First-principles data

Calculations on an O atom (bonded to 2 In and 2 Zn; 3.55 Å from the defect) at interstitial H (charge -1; as a hydroxyl; nearest metals Ga at 2.2 Å, Ga at 2.5 Å, Ga at 2.7 Å, Zn at 2.8 Å and In at 3.0 Å) in am-InGaZnO4 with LAK on r2SCAN geometries (remark: such values missed their lab check; a learned potential made the glass; metals trap two of the electrons, and in HSE06 such forms are almost never as stable as charge +1; includes a lasting rearrangement of the glass) yield a ¹⁷O quadrupolar coupling constant C_Q of 1.48 MHz.
Calculations on the band of the O-H stretch of weakly hydrogen-bonded OH bonded to Si (the lower in wavenumber of 2 such; one mode per cell) at the reacting site before the step O-MoCl4* + H2O → O-MoCl3(OH)* + HCl (earlier: MoCl5 binds at O-H and loses Cl as HCl) on α-cristobalite SiO2(101) with a single-silanol density of 4.9 nm⁻² (1.6 nm² per periodic cell) with PBEsol (remark: such values missed their lab check in r2SCAN+rVV10) yield a ν̃_harm of 3428 cm⁻¹.
With HSE06 on r2SCAN geometries, we obtain for an O atom (bonded to 2 In and 2 Zn; 3.89 Å from the defect) at interstitial H (charge -1; as H on metal; nearest metals In at 1.9 Å, In at 2.1 Å, In at 3.0 Å, Zn at 3.3 Å and Ga at 3.6 Å) in amorphous In-Ga-Zn-O (In:Ga:Zn = 4:2:3) (remark: such values missed their lab check; a learned potential made the glass; usually not the lowest form at this charge; the sign means little, as η is near 1) a ¹⁷O quadrupolar coupling constant C_Q of 2.08 MHz.
Calculations on a free-standing (001) film of 2 cation layers cut from θ (C2/m) Al2O3 (indexed on a 11.8 × 2.9 × 5.6 Å cell, bare) with r2SCAN+rVV10 (remark: not checked against measurements) yield an energy of the crystal that it was cut from relative to the bulk α (corundum, R-3c) phase of 76.9 meV per cation.
With r2SCAN+rVV10, we obtain for the etch step (*Si)Si(OH)3 + H2O(g) + NH3(g) → *SiH + NH3(g) + Si(OH)4(g) (H2O breaking the last Si-Si back bond, with NH3 as the proton's relay; once the site has reacted with 2 H2O) on H-terminated Si(111) (one H per surface Si atom) (A_cell = 1.15 nm²) (remark: not checked against measurements) a co-adsorption energy of the two reactant molecules (negative if bound) of -1.08 eV.
Calculations on a C atom (in C2H6Al; bonded to 3 H and Al; one of 2 alike) of the adsorbed product of the step N-H* + AlMe3 → N-AlMe2* + CH4 on β-Si3N4(0001) with 6.0 NH2 and 6.0 NH per nm² (coverage 0.67 per nm²) with r2SCAN on r2SCAN+rVV10 geometries (remark: the product may have lower forms) yield a net Bader charge of the carbon atom in the ground state of -0.64 e, a Q_Bader of C (final state, incl. core-hole charge) of -1.32 e, an adsorbate's uptake of Bader electrons in response to core ionisation (overstates the charge transfer) of 0.15 and a CLS_max − CLS_min for C 1s over like atoms (initial state) of 0.09 eV.
With LDA, we obtain for wurtzite-type AlN with beryllium substituted on 16.7% and titanium on 16.7% of the cation sites (single-domain, fully relaxed Al32Be8Ti8N48 supercell, one special quasi-random structure) (remark: not checked against measurements) a piezoelectric tensor component e33 of 2.70 C/m2, a piezoelectric tensor component e31 of -0.60 C/m2, a piezoelectric tensor component e15 of -0.17 C/m2 and an effective piezoelectric stress coefficient e31,f of a clamped film of -2.06 C/m2.
Calculations on C on O's site in monoclinic HfO2 (P21/c) (charge +3, spin 1/2, on the O site with 3 Hf at a mean 2.08 Å, about C1 symmetry, nucleus: O with 1 C at 1.40 Å and 3 Hf at 2.19 to 2.60 Å, 1.4 Å from the atom with the most spin) with HSE06 yield an isotropic ¹⁷O HFCC of -10.5 MHz, an axial component of the ¹⁷O hyperfine tensor, (A∥ − A_iso)/2 of -15.6 MHz, a nuclear quadrupole coupling constant of ¹⁷O of -7.96 MHz, an electric field gradient asymmetry parameter of 0.63, a N↑ − N↓ in the atom's Voronoi cell of 0.095 electrons and a l = 0 projected spin population in the atom's PAW sphere of 0.002 electrons.